Calculated properties

When WCl5/fluorinated w-ZnO(10-10) (11.9 F nm⁻²) (coverage 0.75 per nm², reacted: split into WOCl4 (with O from the surface, on Zn) and Cl (on Zn), 1 W-Cl bond opened) is calculated with RPBE-D3//r²SCAN+rVV10 (remark: not checked against measurements; the surface is metastable, as it has a lower form; other products may be lower), the reactive adsorption energy E_ads vs. gas-phase adsorbate (more negative = stronger binding) is -1.40 eV. We ran PBEsol ΔSCF on r²SCAN+rVV10 geometries on a surface Ta atom (bonded to 5 N, and to C of the adsorbate; 0.6 Å below the adsorbate-free surface's top heavy atom; one of 2 alike) beside intact adsorbed benzene on bare, distorted (100) surface of cubic TaN (at a coverage of 0.65/nm²) (remark: its lab check passed, but had no case like this; the thin slab distorts; the surface is metastable, as it has a lower form; the slab is probably too thin, so it may be 0.4 eV off; its calibration, in a metal, may not carry over) and found that its Ta 4f7/2 binding energy (referenced to the Fermi level, calibrated to one measured line) is 23.62 eV. When the aqueous conversion of [Sn(C2H3O2)2(OH)2(H2O)2] (octahedral, singlet, ligand bound by 2 carboxyl O) to [Sn(C2H3O2)2(OH)2(H2O)] (octahedral, singlet, ligand bound by 3 carboxyl O) (balanced by liquid water; ligand, in any protonation state: acetate) is calculated with PBE0-D3(BJ)/SMD//B3LYP-D4 with no outer waters (remark: not checked against measurements), the ΔG° at 25 °C is -2.5 kJ/mol. When CHC(O)CCHCO* → CHC(O)CCHC* + O* on Ir(100) is calculated with harmonic transition-state theory on RPBE//rev-vdW-DF2, the log₁₀ of the forward rate constant k_f (s⁻¹) at 200 °C is -1.4, the log₁₀ of the forward rate constant k_f (s⁻¹) at 300 °C is 0.9, the log₁₀ of the forward rate constant k_f (s⁻¹) at 400 °C is 2.6 and the log10(k_rev/s⁻¹) at 300 °C, per site at unit coverages is 3.6. We ran r²SCAN+rVV10 on the band of the bend of OH bonded to two Hf (mixed with the Hf-O stretch of OH bonded to two Hf; the 6th highest in wavenumber of 6 such; one mode per cell) at the reacting site before the step O-H* + O-HfCl3* → (O)2HfCl2* + HCl (earlier: HfCl4 binds at O-H and loses Cl as HCl) on amorphous HfO2 slab bearing 6.7 OH per square nanometer of surface (cell area 1.2 nm²) (remark: not checked against measurements; one small patch, and a learned potential made the glass) and found that its IR intensity per cell with the field normal to the surface is 19 km/mol. We ran DD-PBE0 on HSE06 geometries on B_Si–Ni_i in diamond cubic silicon (charge 0, spin 1/2, about Cs symmetry, nucleus: Si with 4 Si at 2.36 to 2.38 Å, 2.93 Å from the atom with the most spin, mean of 2 alike) (remark: another electronic state than HSE06's; the isotropic part lacks core polarization) and found that its Fermi-contact hyperfine coupling a for silicon-29 is 1.63 MHz and its anisotropic part b of the silicon-29 hyperfine interaction (where A∥ = a + 2b) is 0.33 MHz. When the etch step (*Ge)(*GeF)2GeF + H2O(g) → (*Ge)(*GeF)2Ge(OH) + HF(g) (H2O replacing F) on Ge(110):F (1 F per top Ge) (1.36 nm² surface cell) is calculated with r²SCAN+rVV10 (remark: this method missed its lab check on barriers), the ΔE‡ relative to the adsorbed reactants is 0.38 eV, the relative TS energy (separated reactants = 0) is -0.25 eV, the reverse energy barrier ΔE‡ relative to an intermediate is 0.15 eV and the effective barrier (largest energy rise from an earlier to a later state along the pathway, including desorption) is 0.65 eV. When v_S in 2H-molybdenum disulfide (net magnetization 0 μB (q = 0), 1 μB (q = -1)) is calculated with HISS + one-dimensional multiphonon theory with HSE06 coupling (remark: may be a broken-symmetry spin state; other routes probably dominate; such values missed their lab check badly, and real capture can be far faster), the hole capture cross-section σ_p at room temperature via direct multiphonon emission, defect charge q = -1 before capture is 1.8e-17 cm². We ran r²SCAN on r²SCAN+rVV10 geometries on intact adsorbed B(OEt)3 on α-cristobalite SiO2(101) with 4.9 single silanols per nm² (coverage 0.61 per nm²) and found that its adsorbate-induced vacuum level shift relative to the adsorbate-free surface is -0.74 eV. When P_C–Ti_Si in 4H-silicon carbide (4H polytype, charge 0, spin 1/2, on the quasi-cubic site of C and the quasi-cubic site of Si, about Cs symmetry, nucleus: Ti with 4 C at 1.97 to 2.40 Å, 1 P at 2.36 Å and 1 Si at 2.63 Å, part of the defect and with the most spin) is calculated with r²SCAN on HSE06 geometries (remark: not checked against measurements; not fully relaxed), the ⁴⁷Ti QCC is -17.8 MHz. We ran PBEsol on rescaled r²SCAN geometries on a free-standing 0.6 nm diameter [010] nanowire of Cu3Al (Pmmn) (with the a axis shorter than b, 12 atoms per repeat, as Al3Cu9) (remark: not checked against measurements; partly reconstructed from the ideal cut) and found that its per-atom excess energy E_exc vs. bulk (0 K) is 0.921 eV/atom and its energy relative to bulk, normalised to the nominal surface area (T = 0 K) is 1.84 J/m2. When a Ga atom (bonded to 4 O; 3.70 Å from the defect) at an O vacancy holding one H (charge +1; as H on metal; the missing O was bonded to 3 Ga; nearest metals Ga at 1.8 Å, Ga at 2.2 Å, Ga at 2.3 Å, Ga at 3.1 Å and Ga at 3.6 Å) in a-Ga2O3 is calculated with LAK on r²SCAN geometries (remark: such values missed their lab check; a learned potential made the glass; the sign means little, as η is near 1), the gallium-71 quadrupolar coupling C_Q is -13.0 MHz. We ran r²SCAN+rVV10 on rescaled r²SCAN geometries on interstitial C in TiSi2 (Cmcm) (under 1 bar each of CH4 and H2, if no compound forms) (remark: not checked against measurements) and found that its log₁₀ c_eq (dissolved C atoms per host atom, T = 100 °C) is -39.9, its log₁₀ c_eq (dissolved C atoms per host atom, T = 400 °C) is -20.1 and its log₁₀ c_eq (dissolved C atoms per host atom, T = 800 °C) is -10.6. When the reaction Rh(acac)(CO)2* → Rh(CH3C(O)CHC(CH2)O)(CO)2* + H* on Rh(211) precovered with 11.2 B per nm² (1.78 nm² cell, acac: acetylacetonate) is calculated with optB88-vdW//rev-vdW-DF2 (remark: the same calculation in rev-vdW-DF2 missed its lab check on clean surfaces' barriers; the surface itself rearranges), the barrier height from the adsorbed reactant to the transition state is 0.66 eV. We ran PBE0-D3(BJ)//ωB97X-D3(BJ) on gaseous MoCl4(NMe2) (name: tetrachloro(dimethylamido)molybdenum) (remark: not checked against measurements; the ion is at best metastable) and found that its IP_ad is 8.26 eV. When a Zn atom (bonded to 4 O at 1.88 to 2.03 Å) in a-In–Ga–Zn–O with cation ratio In:Ga:Zn = 3:2:1 (melt-quench model no. 5, without defects) is calculated with LAK on r²SCAN geometries (remark: such values missed their lab check; a learned potential made the glass), the ⁶⁷Zn quadrupolar coupling constant C_Q is -22.8 MHz. We ran ωB97X-D3(BJ) on the transition state of the gas-phase addition Nb((CH3)3CN)(N(CH3)2)3 + Si2H6 → Nb(SiH3NC(CH3)3)(N(CH3)2)3(SiH3) (singlet path) and found that its magnitude of the imaginary wavenumber is 229 cm⁻¹, its bond length d_Nb–Si of the additional bond between the two reacting species is 2.90 angstrom, its Nb-Si MBO (additional reactant–reactant bond) is 0.26 and its Σq_Hirshfeld (atoms of reactant 1) is 0.28 e. When the reaction Co(EtCp)2* → Co(EtCp)* + (EtCp)* on Si-terminated CoSi2(111) precovered with 8.1 H per nm² (surface cell area 1.49 nm²) is calculated with optB88-vdW//rev-vdW-DF2 (remark: the same calculation in rev-vdW-DF2 missed its lab check on clean surfaces' barriers; the layer has a lower arrangement that the search missed; the saddle is mainly another motion than the bond's breaking; it binds differently on the clean surface; the clean surface's value is doubtful), the TS energy shift, covered minus clean surface, gas-referenced is -0.24 eV. We ran r²SCAN+rVV10 on a perovskite cell of 8 SrTiO3 units with co-substitution of 1 Sr by Ba and 1 Ti by Zr (one quasi-random cell, stress-free, space group R3) (remark: not checked against measurements) and found that its mean Sr–X distance (X = bonded atom) is 2.738 angstrom, its length of the shortest bond to any strontium atom is 2.586 angstrom, its ECoN(Sr) is 11.0, its largest strontium shift from the ideal position is 0.13 angstrom, its mean Ba–X distance (X = bonded atom) is 2.811 angstrom and its length of the shortest bond to any barium atom is 2.712 angstrom. When the band of the rock of CH3 bonded to Si (mixed with the Si-C stretch of CH3 bonded to Si; antisymmetric Si-C stretch of CH3 bonded to Si; the 4th highest in wavenumber of 4 such; 2 modes per cell) at the reacting site after the step SiMe3Cl → SiMe3* + Cl* on (0001)-oriented α-Al2O3 with a bare surface (cell area 1.4 nm²) is calculated with rev-vdW-DF2 (remark: such values missed their lab check in r2SCAN+rVV10; other bonds also changed, which the equation doesn't show; the product may have lower forms), the intensity-weighted average harmonic wavenumber is 659 cm⁻¹. When an ordered monolayer of the amine C6H7N (R-NH2 → RNH2*, R = phenyl) on unmodified ruthenium (10-10) is calculated with BEEF-vdW on rev-vdW-DF2 geometries (remark: not checked against measurements; a small difference, which magnifies errors; at one density or more, a ring has leant over, and binds through its carbons), the reaction energy per additional molecule as coverage goes from 3.49 to 4.36 nm⁻² (negative if favourable) is -1.0 eV. We ran r²SCAN-D4/SMD//B3LYP-D4 on the step [SiF3(BH3)]⁻ + H2O → [BH4]⁻ + SiF3(OH) in aqueous medium (undissociated solutes at 1 mol L⁻¹ in pure water, no explicit solvent molecules) (remark: checked against only a few measurements) and found that its Δ_rG(25 °C) is -55.2 kJ/mol. We ran r²SCAN on a Ga atom (bonded to 5 O; 2.73 Å from the defect) at interstitial H (charge +1; as a hydroxyl; nearest metals Ga at 2.4 Å, Zn at 2.5 Å, Zn at 2.5 Å, Zn at 2.7 Å and Zn at 2.7 Å) in amorphous Ga-Zn-O with Ga:Zn = 1:2 (remark: not checked against measurements; a learned potential made the glass; includes a lasting rearrangement of the glass; without the cell's charged background, about 0.2 eV higher per unit of positive charge; with the core hole its sign may differ) and found that its Ga 1s binding energy shift in the initial-state approximation, relative to the Ga mean in the pristine film is -0.07 eV and its initial-state ΔBE(Ga 1s) vs. the same atom without the defect is 0.02 eV. When Si on Hf's site near the interface of monoclinic HfO2(001) on amorphous SiO2 (depth 5.8 Å into m-HfO2 measured from interface 1, 7 O neighbours) is calculated with TASK (remark: one site in one model; shallow levels aren't counted; includes a wider rearrangement of the stack), the favored charge state at E_F = E_V of monoclinic HfO2 is 2 e and the charge state of lowest formation energy, Fermi level at the CBM of monoclinic HfO2 is -2 e.